Computed values

| crystal | symmetry | system | functional | result |
|---|---|---|---|---|
| La3BiO6 | R-3 | - | r2SCAN | a-axis length 10.25 Å; c-axis lattice parameter 11.95 Å; theoretical density 6.609 g cm⁻³; mean NN distance 2.376 Å; Bi–neighbour distance averaged over the 6 closest atoms 2.386 Å |
| HfSn2Se6 | R-3 | at 2 GPa | r²SCAN+D3(BJ) | a-axis length 6.550 Å; c-axis lattice parameter 18.02 Å; theoretical density 6.619 g cm⁻³; mean NN distance 2.685 Å; mean distance d_avg of the 3 nearest atoms from the Se site 2.690 Å |